DFT results

Compound	Symmetry	System	Functional	Remark	Ni-rich activation energy for diffusion via equilibrium vacancies [eV]	Si-rich activation energy for diffusion via equilibrium vacancies [eV]
NiSi2	Fm-3m	Cd migration by the vacancy mechanism, on Si's site, paired with a vacancy of Si, rich limits set by the pure elements or spontaneous vacancies, ignoring other compounds	optB86b-vdW on r2SCAN geometries	the same calculation in r2SCAN missed its lab check; an upper bound; diffusion in real samples may be far faster	1.29	1.78